Computed values

| Compound | System | Theory | Remark | Result |
|---|---|---|---|---|
| OH-covered monoclinic HfO₂(1̄11) (2.3 terminal OH nm⁻², 2.3 bridging OH nm⁻²) | band of the C-C stretch of CH bonded to two C (mixed with the bend of CH bonded to two C; the highest in wavenumber of 3 such; 2 modes per cell) at the reacting site after the step OH* + aniline → NHPh* + H2O, 1.3 nm² cell | DFT-PBEsol | such values missed their lab check in r2SCAN+rVV10; the product may have lower forms | harmonic wavenumber (intensity-weighted mean) 1594 cm-1 |
| clean Si(001)-2×1 | band of the bend of SiH bonded to C and two Cl (2 modes per cell) at the reacting site after the step SiH2Cl2(g) → SiHCl2* + H* (at the two atoms of one dimer (bare Si and bare C)), 2.4 nm² cell | rev-vdW-DF2 | the product may have lower forms | harmonic wavenumber (intensity-weighted mean) 763 cm-1 |
| gaseous ZrHF⁺ | doublet, cation of: fluorohydridozirconium | ωB97X-D3(BJ) | - | harmonic wavenumber (mode 1 of 3 in ascending order) 435 cm-1; harmonic wavenumber (mode 2 of 3 in ascending order) 757 cm-1; harmonic wavenumber (mode 3 of 3 in ascending order) 1820 cm-1 |
| β-Si₃N₄(0001) (NH₂: 6.0 nm⁻², NH: 6.0 nm⁻²) | band of the N-H stretch of weakly hydrogen-bonded NH2 bonded to Hf and Si (the higher in wavenumber of 2 such; one mode per cell) at the reacting site after the step N-HfCl3* + NH3 → N-HfCl2(NH2)* + HCl (earlier: HfCl4 binds at N-H and loses Cl as HCl), 1.5 nm² cell | DFT-PBEsol | such values missed their lab check in r2SCAN+rVV10; the product may have lower forms | harmonic wavenumber 3396 cm-1 |
| H-terminated 4H-SiC(0001) (one H per surface Si atom) | band of the antisymmetric Mo-O stretch of O bonded to Mo (one mode per cell) at the reacting site after the step Si-H* + MoO2Cl2 → Si-MoO2Cl* + HCl, 1.0 nm² cell | r2SCAN+rVV10 | the product may have lower forms | harmonic wavenumber 986 cm-1; harmonic wavenumber with D in place of H 986 cm-1 |
| hydroxylated α-Al2O3(0001), with 15.3 bridging OH per nm² | band of the Al-O stretch of OH bonded to two Al (mixed with the motion of the slab's own bonds; 3 modes per cell) at the reacting site after the step O-H* + HfI4 → O-HfI3* + HI, 1.4 nm² cell | DFT-PBEsol | such values missed their lab check in r2SCAN+rVV10; the product may have lower forms; less sure, as it couples to atoms that were held | harmonic wavenumber (intensity-weighted mean) 666 cm-1 |
| hydroxylated (101) face of α-cristobalite SiO₂ with 4.9 OH nm⁻² present as single silanols | band of the Si-O stretch of OH bonded to Hf and Si (mixed with the motion of the slab's own bonds; one mode per cell) at the reacting site after the step O-H* + Hf(NEtMe)4 → O-Hf(NEtMe)3* + HNEtMe, 1.6 nm² cell | rev-vdW-DF2 | such values missed their lab check in r2SCAN+rVV10; the product may have lower forms | harmonic wavenumber 841 cm-1 |
| gaseous TeO2F⁻ | singlet, anion of: fluorodioxotellurium | ωB97X-D3(BJ) | - | harmonic wavenumber (mode 1 of 6 in ascending order) 225 cm-1; harmonic wavenumber (mode 2 of 6 in ascending order) 249 cm-1; harmonic wavenumber (mode 3 of 6 in ascending order) 315 cm-1; harmonic wavenumber (mode 4 of 6 in ascending order) 510 cm-1; harmonic wavenumber (mode 5 of 6 in ascending order) 870 cm-1; harmonic wavenumber (mode 6 of 6 in ascending order) 876 cm-1 |
| gaseous Sb(SH) | name: (sulfanyl)antimony | ωB97X-D3(BJ) | - | harmonic wavenumber (mode 1 of 3 in ascending order) 378 cm-1; harmonic wavenumber (mode 2 of 3 in ascending order) 673 cm-1; harmonic wavenumber (mode 3 of 3 in ascending order) 2743 cm-1 |